We ran MACE-MPA-0 (machine-learned potential) on the (111) surface of PdIn2 (Fm-3m) (14.7 Å film) and found that its surface energy is 0.61 J/m2.

We ran DFT-r2SCAN on a slab model of the (110) surface of intermetallic TiNbMnRu (≈9 Å thick, Mn → Re substitution at the outermost Mn sites) and found that its work function is 4.73 eV.